Relaxed structures from a DFT study of Zn(C2H5)2 adsorbed on Mo(110) precovered with 2.3 acac per nm²

They can include metastable forms and reference structures, such as a clean host or a free molecule. Learned potentials proposed many of the starting structures, and made any amorphous part.

A slab (C24H38Mo100O8Zn), relaxed in rev-vdW-DF2 with the first 50 atoms held:
171
Lattice="13.6343 0 0 -4.5448 12.8545 0 0 0 27.5" pbc="T T F"
Mo 0 0 6
Mo 2.727 0 6
Mo 5.454 0 6
Mo 8.181 0 6
Mo 10.907 0 6
Mo -0.909 2.571 6
Mo 1.818 2.571 6
Mo 4.545 2.571 6
Mo 7.272 2.571 6
Mo 9.998 2.571 6
Mo -1.818 5.142 6
Mo 0.909 5.142 6
Mo 3.636 5.142 6
Mo 6.363 5.142 6
Mo 9.089 5.142 6
Mo -2.727 7.713 6
Mo 0 7.713 6
Mo 2.727 7.713 6
Mo 5.454 7.713 6
Mo 8.181 7.713 6
Mo -3.636 10.284 6
Mo -0.909 10.284 6
Mo 1.818 10.284 6
Mo 4.545 10.284 6
Mo 7.272 10.284 6
Mo 0.909 1.286 8.226
Mo 3.636 1.286 8.226
Mo 6.363 1.286 8.226
Mo 9.089 1.286 8.226
Mo 11.816 1.286 8.226
Mo 0 3.856 8.226
Mo 2.727 3.856 8.226
Mo 5.454 3.856 8.226
Mo 8.181 3.856 8.226
Mo 10.907 3.856 8.226
Mo -0.909 6.427 8.226
Mo 1.818 6.427 8.226
Mo 4.545 6.427 8.226
Mo 7.272 6.427 8.226
Mo 9.999 6.427 8.226
Mo -1.818 8.998 8.226
Mo 0.909 8.998 8.226
Mo 3.636 8.998 8.226
Mo 6.363 8.998 8.226
Mo 9.089 8.998 8.226
Mo -2.727 11.569 8.226
Mo 0 11.569 8.226
Mo 2.727 11.569 8.226
Mo 5.454 11.569 8.226
Mo 8.181 11.569 8.226
Mo 0.013 0.002 10.405
Mo -0.891 2.579 10.432
Mo 4.538 2.598 10.402
Mo 7.257 2.574 10.406
Mo 2.741 7.711 10.437
Mo 5.47 7.687 10.436
Mo 8.208 7.73 10.438
Mo -0.894 10.302 10.431
Mo 1.825 10.293 10.407
Mo 0.908 12.843 10.447
Mo 2.709 0.009 10.48
Mo 1.835 2.558 10.498
Mo 10.008 2.571 10.457
Mo 0.934 5.127 10.487
Mo 3.636 5.146 10.458
Mo 6.375 5.138 10.489
Mo 9.074 5.144 10.506
Mo 11.779 5.16 10.462
Mo -2.708 7.726 10.457
Mo -0.008 7.694 10.488
Mo -3.613 10.278 10.457
Mo 4.529 10.274 10.46
Mo 7.252 10.277 10.462
Mo 6.363 12.838 10.47
Mo 3.647 12.853 10.454
Mo 6.37 1.28 12.519
Mo 3.67 8.942 12.525
Mo 9.086 9.042 12.549
Mo 9.018 1.25 12.602
Mo -0.083 3.825 12.572
Mo 10.903 3.776 12.612
Mo 5.445 3.915 12.62
Mo -0.891 6.368 12.641
Mo 4.486 6.461 12.594
Mo 0.923 8.945 12.588
Mo 0.029 11.572 12.569
Mo 8.246 11.577 12.578
Mo 11.814 1.232 12.663
Mo 0.816 1.25 12.681
Mo 3.766 1.302 12.65
Mo 8.156 3.735 12.655
Mo 2.78 3.809 12.749
Mo 1.799 6.408 12.723
Mo 7.274 6.555 12.677
Mo 6.397 9.017 12.656
Mo -1.759 9.111 12.742
Mo 2.684 11.524 12.722
Mo 5.365 11.532 12.676
Mo -2.655 11.592 12.661
Mo 9.933 6.435 12.805
O -2.066 7.307 14.093
O 9.821 0.184 14.237
O 0.79 2.777 14.178
O 9.562 3.95 14.238
O 6.825 4.234 14.239
O 1.72 0.194 14.287
O 0.49 6.398 14.349
O 6.308 10.485 14.267
H 2.862 10.301 14.495
C 7.003 5.574 14.645
C 0.863 7.72 14.622
C -0.216 8.752 14.604
C 7.521 11.092 14.642
C 11.075 0.686 14.693
C 2.961 0.751 14.665
C 2.014 3.228 14.742
C 9.629 5.261 14.742
C 7.589 12.534 14.742
C 3.068 2.205 14.758
C 8.388 6.019 14.817
C -1.657 8.479 14.785
Zn 7.255 0.353 14.896
H 8.445 9.242 15.231
H 0.071 9.627 15.201
C 2.768 11.158 15.235
H 13.031 0.021 15.269
H 3.945 2.514 15.339
H 4.96 5.834 15.307
H -0.776 11.729 15.359
H 8.464 6.907 15.452
H 11.605 5.042 15.604
H 2.705 7.145 15.607
C 8.307 10.268 15.622
H 10.195 2.363 15.721
C 5.988 6.012 15.677
H 1.762 10.997 15.663
C -0.882 12.771 15.709
H 1.081 4.832 15.841
C 1.823 7.778 15.793
H 9.292 10.714 15.805
H 4.659 0.317 15.937
C 10.948 1.587 15.897
C 10.585 5.324 15.909
H 6.088 7.082 15.903
H 4.844 11.257 15.946
C 1.813 4.03 16.002
H 2.163 8.803 15.974
H 11.912 2.077 16.102
H 6.102 2.305 16.079
H 7.844 2.476 16.138
H 10.264 8.544 16.089
C -2.292 8.743 16.113
C 7.029 1.754 16.308
H 2.764 4.483 16.319
C 3.85 10.969 16.308
H 10.614 6.322 16.353
H -2.144 9.797 16.389
H 6.116 5.429 16.609
H 3.922 9.915 16.637
H 7.761 10.187 16.583
H -1.48 12.757 16.642
H 10.243 4.615 16.684
H 1.316 7.409 16.704
H 10.659 0.997 16.788
H 1.457 3.372 16.817
H -1.835 8.12 16.904
H 3.623 11.57 17.2
C 7.026 1.249 17.751
H 6.25 0.486 17.929
H 7.991 0.798 18.029
H 6.839 2.068 18.47

A slab (C24H38Mo100O8Zn), relaxed in rev-vdW-DF2 with the first 50 atoms held:
171
Lattice="13.6343 0 0 -4.5448 12.8545 0 0 0 27.5" pbc="T T F"
Mo 0 0 6
Mo 2.727 0 6
Mo 5.454 0 6
Mo 8.181 0 6
Mo 10.907 0 6
Mo -0.909 2.571 6
Mo 1.818 2.571 6
Mo 4.545 2.571 6
Mo 7.272 2.571 6
Mo 9.998 2.571 6
Mo -1.818 5.142 6
Mo 0.909 5.142 6
Mo 3.636 5.142 6
Mo 6.363 5.142 6
Mo 9.089 5.142 6
Mo -2.727 7.713 6
Mo 0 7.713 6
Mo 2.727 7.713 6
Mo 5.454 7.713 6
Mo 8.181 7.713 6
Mo -3.636 10.284 6
Mo -0.909 10.284 6
Mo 1.818 10.284 6
Mo 4.545 10.284 6
Mo 7.272 10.284 6
Mo 0.909 1.286 8.226
Mo 3.636 1.286 8.226
Mo 6.363 1.286 8.226
Mo 9.089 1.286 8.226
Mo 11.816 1.286 8.226
Mo 0 3.856 8.226
Mo 2.727 3.856 8.226
Mo 5.454 3.856 8.226
Mo 8.181 3.856 8.226
Mo 10.907 3.856 8.226
Mo -0.909 6.427 8.226
Mo 1.818 6.427 8.226
Mo 4.545 6.427 8.226
Mo 7.272 6.427 8.226
Mo 9.999 6.427 8.226
Mo -1.818 8.998 8.226
Mo 0.909 8.998 8.226
Mo 3.636 8.998 8.226
Mo 6.363 8.998 8.226
Mo 9.089 8.998 8.226
Mo -2.727 11.569 8.226
Mo 0 11.569 8.226
Mo 2.727 11.569 8.226
Mo 5.454 11.569 8.226
Mo 8.181 11.569 8.226
Mo 5.475 0.002 10.445
Mo -0.894 2.59 10.445
Mo 1.843 2.579 10.412
Mo 4.527 2.565 10.389
Mo 9.995 2.564 10.421
Mo 9.082 5.115 10.436
Mo 0.002 7.72 10.397
Mo 2.705 7.691 10.432
Mo 5.481 7.727 10.43
Mo 4.53 10.294 10.444
Mo 3.668 12.853 10.44
Mo 10.902 0.019 10.458
Mo 7.282 2.555 10.459
Mo 0.915 5.134 10.479
Mo 3.653 5.143 10.488
Mo 6.345 5.159 10.48
Mo 11.804 5.151 10.474
Mo -2.728 7.713 10.48
Mo 8.196 7.693 10.46
Mo -0.882 10.282 10.468
Mo 1.811 10.315 10.483
Mo 7.284 10.286 10.482
Mo 9.975 10.28 10.479
Mo -1.839 12.844 10.484
Mo 9.081 12.844 10.481
Mo 6.397 1.262 12.528
Mo 8.195 3.865 12.528
Mo 3.708 8.916 12.548
Mo 3.644 1.252 12.607
Mo 11.724 1.322 12.555
Mo 5.458 3.741 12.65
Mo 0.038 3.791 12.602
Mo -0.857 6.495 12.649
Mo 1.779 6.488 12.586
Mo -1.792 8.962 12.567
Mo 6.461 8.982 12.582
Mo 5.422 11.497 12.607
Mo -2.738 11.56 12.603
Mo 0.901 1.419 12.697
Mo 2.787 3.873 12.711
Mo 10.931 3.905 12.658
Mo 7.218 6.356 12.663
Mo 9.932 6.382 12.711
Mo 4.551 6.528 12.701
Mo 0.934 8.974 12.718
Mo 9.094 8.997 12.684
Mo -0.094 11.587 12.735
Mo 2.717 11.608 12.708
Mo 8.115 11.686 12.733
Mo 9.108 1.312 12.79
O -1.25 4.792 14.053
O 1.34 10.831 14.122
O -3.995 12.334 14.122
O 3.067 6.074 14.192
O 5.817 6.055 14.325
O -3.164 9.007 14.306
O 4.091 11.047 14.285
H 8.311 2.195 14.439
O -1.445 11.527 14.35
C 11.22 6.756 14.466
C 2.37 0.998 14.581
C 11.119 5.281 14.574
C 10.095 7.691 14.634
C -1.077 12.844 14.635
C 0.943 0.684 14.731
C 5.684 4.689 14.67
C 3.03 4.761 14.727
H -1.396 7.174 14.732
C 4.04 9.694 14.659
Zn 10.653 0.104 14.827
C 4.343 4.121 14.781
C 2.779 9.061 14.848
C 1.42 9.567 14.775
H 6.189 9.51 14.963
C 8.872 1.405 15.079
H 2.615 1.881 15.182
H 7.059 0.228 15.276
H 2.848 8.079 15.325
H 4.341 3.194 15.363
H 7.723 4.479 15.354
C 5.23 9.209 15.449
H 5.217 8.116 15.557
H 12.738 1.127 15.729
H 9.494 2.053 15.716
C 6.698 4.277 15.709
H 1.095 4.998 15.657
H 8.373 8.393 15.713
H -0.534 9.68 15.701
H 10.917 3.504 15.775
C 9.177 7.65 15.833
H 0.64 12.268 15.833
C 4.331 0.096 15.876
C 7.84 0.663 15.917
C 0.182 1.109 15.94
H 6.616 3.209 15.943
C 10.78 4.59 15.874
C 2.113 4.673 15.922
C 0.493 9.379 15.948
H 4.714 1.12 15.998
H 8.707 6.665 15.952
H 0.489 2.121 16.236
H 9.741 4.782 16.17
H 0.493 8.315 16.231
H 2.061 3.643 16.301
H 5.252 9.671 16.453
H 3.746 12.687 16.479
H 6.536 4.855 16.641
H 7.347 1.326 16.652
H 11.445 4.952 16.681
H 2.49 5.311 16.744
C 6.441 12.383 16.726
H 0.356 0.42 16.788
H 9.739 7.893 16.754
H 0.835 9.962 16.825
H 7.408 11.854 16.763
H -0.82 12.697 16.766
H 5.665 11.628 16.931
H 11.643 1.435 17.617
C 10.917 0.625 17.792
H 9.92 1.092 17.832
H 11.123 0.231 18.803

A slab (C24H38Mo100O8Zn), relaxed in rev-vdW-DF2 with the first 50 atoms held:
171
Lattice="13.6343 0 0 -4.5448 12.8545 0 0 0 27.5" pbc="T T F"
Mo 0 0 6
Mo 2.727 0 6
Mo 5.454 0 6
Mo 8.181 0 6
Mo 10.907 0 6
Mo -0.909 2.571 6
Mo 1.818 2.571 6
Mo 4.545 2.571 6
Mo 7.272 2.571 6
Mo 9.998 2.571 6
Mo -1.818 5.142 6
Mo 0.909 5.142 6
Mo 3.636 5.142 6
Mo 6.363 5.142 6
Mo 9.089 5.142 6
Mo -2.727 7.713 6
Mo 0 7.713 6
Mo 2.727 7.713 6
Mo 5.454 7.713 6
Mo 8.181 7.713 6
Mo -3.636 10.284 6
Mo -0.909 10.284 6
Mo 1.818 10.284 6
Mo 4.545 10.284 6
Mo 7.272 10.284 6
Mo 0.909 1.286 8.226
Mo 3.636 1.286 8.226
Mo 6.363 1.286 8.226
Mo 9.089 1.286 8.226
Mo 11.816 1.286 8.226
Mo 0 3.856 8.226
Mo 2.727 3.856 8.226
Mo 5.454 3.856 8.226
Mo 8.181 3.856 8.226
Mo 10.907 3.856 8.226
Mo -0.909 6.427 8.226
Mo 1.818 6.427 8.226
Mo 4.545 6.427 8.226
Mo 7.272 6.427 8.226
Mo 9.999 6.427 8.226
Mo -1.818 8.998 8.226
Mo 0.909 8.998 8.226
Mo 3.636 8.998 8.226
Mo 6.363 8.998 8.226
Mo 9.089 8.998 8.226
Mo -2.727 11.569 8.226
Mo 0 11.569 8.226
Mo 2.727 11.569 8.226
Mo 5.454 11.569 8.226
Mo 8.181 11.569 8.226
Mo 5.476 0.002 10.446
Mo -0.894 2.59 10.444
Mo 1.845 2.581 10.416
Mo 4.527 2.566 10.391
Mo 9.995 2.562 10.422
Mo 9.082 5.114 10.437
Mo 0 7.721 10.395
Mo 2.705 7.69 10.43
Mo 5.482 7.727 10.43
Mo 4.53 10.293 10.445
Mo 3.668 12.852 10.441
Mo 10.902 0.018 10.459
Mo 7.282 2.555 10.46
Mo 0.916 5.134 10.479
Mo 3.654 5.143 10.485
Mo 6.347 5.159 10.479
Mo 11.804 5.151 10.474
Mo 8.196 7.693 10.46
Mo 10.905 7.713 10.479
Mo -0.882 10.283 10.469
Mo 1.811 10.315 10.483
Mo 7.285 10.285 10.481
Mo 9.976 10.28 10.479
Mo -1.838 12.845 10.484
Mo 9.081 12.845 10.481
Mo 6.398 1.261 12.531
Mo 8.197 3.862 12.528
Mo 3.709 8.91 12.55
Mo 3.644 1.252 12.608
Mo 11.726 1.322 12.554
Mo 5.465 3.738 12.65
Mo 0.04 3.79 12.602
Mo -0.86 6.495 12.648
Mo 1.769 6.484 12.577
Mo -1.793 8.962 12.568
Mo 6.461 8.981 12.582
Mo 5.423 11.495 12.608
Mo -2.74 11.56 12.603
Mo 0.904 1.419 12.696
Mo 2.791 3.878 12.72
Mo 10.932 3.904 12.66
Mo 7.217 6.356 12.661
Mo 9.933 6.38 12.711
Mo 4.553 6.524 12.7
Mo 0.932 8.972 12.719
Mo 9.093 8.995 12.683
Mo -0.094 11.586 12.733
Mo 2.718 11.605 12.708
Mo 8.117 11.687 12.734
Mo 9.111 1.311 12.793
O -1.246 4.79 14.053
O 1.34 10.829 14.121
O -3.996 12.329 14.128
O 3.068 6.015 14.16
O 5.817 6.054 14.327
O -3.166 9.001 14.307
O 4.09 11.039 14.285
O -1.446 11.524 14.348
H 8.329 2.198 14.449
C 11.222 6.75 14.469
C 2.371 0.994 14.584
C 11.123 5.275 14.576
C 10.095 7.684 14.636
C -1.076 12.84 14.633
C 0.943 0.681 14.73
C 3.049 4.722 14.744
C 5.7 4.688 14.674
H -1.395 7.17 14.736
C 4.037 9.685 14.656
Zn 10.658 0.106 14.825
C 4.37 4.104 14.798
C 2.773 9.053 14.843
C 1.415 9.565 14.774
H 6.184 9.503 14.966
C 8.884 1.404 15.086
H 2.615 1.876 15.185
H 7.07 0.228 15.288
H 7.748 4.507 15.333
H 2.839 8.07 15.32
H 4.384 3.175 15.377
C 5.225 9.197 15.448
H 5.214 8.104 15.549
H 12.736 1.137 15.715
H 9.513 2.047 15.722
C 6.731 4.287 15.701
H 1.116 4.966 15.674
H 8.359 8.368 15.704
H -0.535 9.687 15.703
H 10.945 3.498 15.781
C 9.175 7.641 15.833
H 0.636 12.256 15.834
C 4.331 0.09 15.875
C 7.851 0.666 15.926
C 0.179 1.12 15.931
H 6.67 3.215 15.928
C 10.793 4.582 15.878
C 2.138 4.657 15.943
C 0.49 9.38 15.949
H 4.719 1.111 15.996
H 8.723 6.65 15.961
H 0.486 2.135 16.217
H 9.753 4.759 16.176
H 0.485 8.316 16.232
H 2.099 3.637 16.349
H 5.243 9.653 16.454
H 3.755 12.691 16.492
H 6.572 4.857 16.638
H 7.358 1.332 16.659
H 11.454 4.954 16.684
H 2.512 5.32 16.747
H 7.419 11.833 16.741
C 6.457 12.368 16.718
H 0.349 0.44 16.787
H 9.731 7.903 16.752
H 0.836 9.961 16.825
H -0.823 12.695 16.764
H 5.677 11.617 16.919
H 11.678 1.406 17.625
C 10.946 0.6 17.794
H 9.954 1.075 17.843
H 11.153 0.194 18.801

A slab (C24H38Mo100O8Zn), relaxed in rev-vdW-DF2 with the first 50 atoms held:
171
Lattice="13.6343 0 0 -4.5448 12.8545 0 0 0 27.5" pbc="T T F"
Mo 0 0 6
Mo 2.727 0 6
Mo 5.454 0 6
Mo 8.181 0 6
Mo 10.907 0 6
Mo -0.909 2.571 6
Mo 1.818 2.571 6
Mo 4.545 2.571 6
Mo 7.272 2.571 6
Mo 9.998 2.571 6
Mo -1.818 5.142 6
Mo 0.909 5.142 6
Mo 3.636 5.142 6
Mo 6.363 5.142 6
Mo 9.089 5.142 6
Mo -2.727 7.713 6
Mo 0 7.713 6
Mo 2.727 7.713 6
Mo 5.454 7.713 6
Mo 8.181 7.713 6
Mo -3.636 10.284 6
Mo -0.909 10.284 6
Mo 1.818 10.284 6
Mo 4.545 10.284 6
Mo 7.272 10.284 6
Mo 0.909 1.286 8.226
Mo 3.636 1.286 8.226
Mo 6.363 1.286 8.226
Mo 9.089 1.286 8.226
Mo 11.816 1.286 8.226
Mo 0 3.856 8.226
Mo 2.727 3.856 8.226
Mo 5.454 3.856 8.226
Mo 8.181 3.856 8.226
Mo 10.907 3.856 8.226
Mo -0.909 6.427 8.226
Mo 1.818 6.427 8.226
Mo 4.545 6.427 8.226
Mo 7.272 6.427 8.226
Mo 9.999 6.427 8.226
Mo -1.818 8.998 8.226
Mo 0.909 8.998 8.226
Mo 3.636 8.998 8.226
Mo 6.363 8.998 8.226
Mo 9.089 8.998 8.226
Mo -2.727 11.569 8.226
Mo 0 11.569 8.226
Mo 2.727 11.569 8.226
Mo 5.454 11.569 8.226
Mo 8.181 11.569 8.226
Mo 0.013 0.001 10.406
Mo -0.892 2.579 10.432
Mo 4.538 2.599 10.403
Mo 7.257 2.574 10.406
Mo 2.741 7.711 10.437
Mo 5.471 7.687 10.436
Mo 8.208 7.731 10.437
Mo -0.894 10.303 10.431
Mo 1.825 10.293 10.407
Mo 0.908 12.843 10.448
Mo 2.708 0.01 10.481
Mo 8.191 -0.001 10.454
Mo 1.835 2.558 10.498
Mo 10.009 2.571 10.457
Mo 0.934 5.127 10.487
Mo 3.637 5.146 10.457
Mo 6.375 5.138 10.49
Mo 9.074 5.144 10.506
Mo 11.78 5.159 10.462
Mo -2.707 7.725 10.456
Mo -0.009 7.694 10.488
Mo -3.613 10.277 10.457
Mo 4.529 10.274 10.461
Mo 7.252 10.277 10.462
Mo 6.363 12.837 10.47
Mo 6.369 1.281 12.518
Mo 3.67 8.942 12.524
Mo 9.086 9.042 12.55
Mo 9.019 1.251 12.601
Mo -0.083 3.824 12.573
Mo 10.903 3.776 12.612
Mo 5.445 3.917 12.621
Mo -0.889 6.367 12.642
Mo 4.487 6.461 12.594
Mo 0.924 8.946 12.587
Mo 0.03 11.571 12.57
Mo 8.246 11.575 12.58
Mo 11.814 1.231 12.663
Mo 0.815 1.25 12.681
Mo 3.766 1.301 12.651
Mo 8.157 3.735 12.656
Mo 2.78 3.809 12.748
Mo 1.8 6.408 12.722
Mo 7.275 6.556 12.677
Mo 6.397 9.016 12.656
Mo -1.759 9.112 12.742
Mo 2.684 11.525 12.721
Mo 5.363 11.532 12.677
Mo -2.655 11.591 12.661
Mo 9.936 6.436 12.806
O -2.063 7.308 14.094
O 9.823 0.185 14.237
O 0.782 2.774 14.183
O 9.562 3.949 14.239
O 6.828 4.239 14.239
O 1.72 0.194 14.285
O 0.493 6.399 14.35
O 6.307 10.485 14.266
H 2.872 10.304 14.504
C 7.006 5.579 14.644
C 0.866 7.721 14.622
C -0.213 8.753 14.605
C 7.519 11.091 14.645
C 11.078 0.687 14.694
C 2.96 0.754 14.666
C 2.007 3.229 14.742
C 9.631 5.261 14.741
C 7.589 12.532 14.745
C 3.064 2.208 14.758
C 8.392 6.022 14.813
C -1.654 8.48 14.785
Zn 7.25 0.356 14.895
H 8.434 9.238 15.237
H 0.074 9.629 15.201
C 2.767 11.163 15.237
H 13.033 0.017 15.272
H 3.939 2.518 15.339
H 4.965 5.838 15.31
H 8.471 6.91 15.449
H -0.777 11.733 15.365
H 11.604 5.033 15.608
H 2.707 7.142 15.605
C 8.3 10.264 15.627
H 10.198 2.365 15.719
C 5.993 6.017 15.678
H 1.761 11 15.663
C -0.886 12.776 15.713
H 1.076 4.832 15.842
C 1.829 7.78 15.79
H 9.287 10.707 15.812
H 4.654 0.324 15.944
C 10.95 1.588 15.897
C 10.585 5.324 15.909
H 6.093 7.088 15.903
H 4.845 11.251 15.94
C 1.808 4.031 16.002
H 2.175 8.804 15.966
H 11.914 2.078 16.103
H 6.093 2.314 16.052
H 7.834 2.485 16.129
H 10.266 8.547 16.087
C -2.291 8.747 16.112
C 7.017 1.764 16.296
H 2.76 4.484 16.317
H 10.62 6.324 16.348
C 3.848 10.993 16.316
H -2.143 9.801 16.386
H 6.125 5.435 16.61
H 7.752 10.188 16.587
H -1.486 12.762 16.645
H 10.237 4.621 16.687
H 1.323 7.419 16.705
H 3.9 9.95 16.681
H 10.658 0.999 16.788
H 1.454 3.372 16.817
H -1.834 8.124 16.904
H 3.635 11.629 17.187
C 6.996 1.276 17.745
H 6.222 0.51 17.922
H 7.96 0.834 18.041
H 6.794 2.101 18.452

A slab (C24H38Mo100O8Zn), relaxed in rev-vdW-DF2 with the first 50 atoms held:
171
Lattice="13.6343 0 0 -4.5448 12.8545 0 0 0 27.5" pbc="T T F"
Mo 0 0 6
Mo 2.727 0 6
Mo 5.454 0 6
Mo 8.181 0 6
Mo 10.907 0 6
Mo -0.909 2.571 6
Mo 1.818 2.571 6
Mo 4.545 2.571 6
Mo 7.272 2.571 6
Mo 9.998 2.571 6
Mo -1.818 5.142 6
Mo 0.909 5.142 6
Mo 3.636 5.142 6
Mo 6.363 5.142 6
Mo 9.089 5.142 6
Mo -2.727 7.713 6
Mo 0 7.713 6
Mo 2.727 7.713 6
Mo 5.454 7.713 6
Mo 8.181 7.713 6
Mo -3.636 10.284 6
Mo -0.909 10.284 6
Mo 1.818 10.284 6
Mo 4.545 10.284 6
Mo 7.272 10.284 6
Mo 0.909 1.286 8.226
Mo 3.636 1.286 8.226
Mo 6.363 1.286 8.226
Mo 9.089 1.286 8.226
Mo 11.816 1.286 8.226
Mo 0 3.856 8.226
Mo 2.727 3.856 8.226
Mo 5.454 3.856 8.226
Mo 8.181 3.856 8.226
Mo 10.907 3.856 8.226
Mo -0.909 6.427 8.226
Mo 1.818 6.427 8.226
Mo 4.545 6.427 8.226
Mo 7.272 6.427 8.226
Mo 9.999 6.427 8.226
Mo -1.818 8.998 8.226
Mo 0.909 8.998 8.226
Mo 3.636 8.998 8.226
Mo 6.363 8.998 8.226
Mo 9.089 8.998 8.226
Mo -2.727 11.569 8.226
Mo 0 11.569 8.226
Mo 2.727 11.569 8.226
Mo 5.454 11.569 8.226
Mo 8.181 11.569 8.226
Mo 5.479 0.028 10.426
Mo 8.192 0.01 10.41
Mo 9.09 5.138 10.444
Mo -1.806 5.156 10.412
Mo 0.919 5.154 10.441
Mo 6.371 5.151 10.407
Mo -0.011 7.714 10.437
Mo 5.456 7.687 10.405
Mo 10.895 7.712 10.424
Mo -3.605 10.314 10.427
Mo -4.517 12.853 10.446
Mo 2.763 0.005 10.461
Mo 10.018 2.55 10.492
Mo 1.802 2.557 10.471
Mo 4.513 2.583 10.5
Mo 7.281 2.576 10.454
Mo 12.716 2.561 10.497
Mo 3.625 5.119 10.502
Mo 2.727 7.708 10.475
Mo 8.156 7.724 10.479
Mo -0.903 10.29 10.484
Mo 1.798 10.298 10.469
Mo 4.537 10.284 10.461
Mo 7.268 10.271 10.478
Mo 6.356 12.836 10.457
Mo 6.42 1.283 12.539
Mo -0.915 6.444 12.547
Mo 0.893 1.172 12.618
Mo 8.135 3.913 12.578
Mo 1.727 6.388 12.645
Mo 4.543 6.377 12.637
Mo 10.033 6.393 12.575
Mo 3.641 8.941 12.557
Mo -1.831 8.975 12.62
Mo 9.133 8.978 12.598
Mo 5.385 11.535 12.606
Mo 8.164 11.482 12.647
Mo -2.739 11.571 12.649
Mo 2.728 11.568 12.643
Mo 11.828 1.174 12.672
Mo 9.097 1.301 12.657
Mo 3.685 1.374 12.667
Mo -0.049 3.836 12.657
Mo 2.622 3.844 12.711
Mo 5.577 3.883 12.677
Mo 10.874 3.967 12.69
Mo 7.318 6.452 12.652
Mo 0.862 8.948 12.667
Mo 6.194 8.928 12.695
Mo 0.042 11.672 12.707
O 2.378 9.905 14.046
O 10.519 1.762 14.223
O -0.375 1.454 14.267
O 3.579 2.82 14.305
O 2.473 5.359 14.317
O 7.131 7.873 14.282
O -2.228 10.328 14.314
O 5.997 10.406 14.265
C 0.143 10.352 14.479
C 8.34 8.52 14.625
C 1.497 10.934 14.56
C -1.102 11.105 14.642
C -0.257 2.807 14.658
C 10.739 3.077 14.694
C 4.771 3.459 14.71
C 12.119 3.555 14.733
C 3.739 5.887 14.666
H 0.076 9.241 14.718
C 8.357 9.98 14.687
C 7.25 10.937 14.655
C 4.801 4.905 14.805
H 9.235 10.351 15.226
H 5.773 1.647 15.324
H -1.425 4.48 15.313
H 5.676 5.276 15.349
H 9.304 6.717 15.329
H 2.916 7.732 15.441
H 8.742 3.323 15.459
H 1.643 2.458 15.628
H 6.363 12.647 15.633
C 5.548 2.652 15.721
C 3.699 7.001 15.689
H 4.667 7.525 15.721
C 9.139 7.76 15.656
H 3.098 11.893 15.656
H -2.331 12.55 15.651
C 0.699 2.99 15.809
C 9.784 3.475 15.787
H 10.117 8.233 15.813
C 2.065 11.548 15.819
C 7.137 11.89 15.822
C -1.379 12.019 15.811
H 0.943 4.058 15.913
H 0.368 6.721 15.934
H -0.595 12.778 15.932
H 6.499 3.14 15.972
H 8.088 12.416 15.983
H 9.911 4.534 16.053
H 1.465 12.409 16.138
H 4.955 2.537 16.649
H 8.595 7.734 16.62
H 2.067 10.802 16.634
H 9.957 2.861 16.691
H 3.504 6.604 16.707
H 6.877 11.332 16.741
H -1.454 11.434 16.747
H 0.25 2.627 16.753
C 0.319 6.843 17.034
H -1.794 7.451 17.033
H 0.699 7.862 17.235
H -1.55 5.719 17.312
C -1.13 6.717 17.52
H 2.946 3.462 17.716
Zn 1.596 5.564 17.777
H 4.777 5.196 18.037
C 2.85 4.243 18.49
H -1.216 6.876 18.606
C 4.239 4.757 18.893
H 4.877 3.951 19.293
H 2.366 3.751 19.352
H 4.183 5.536 19.669
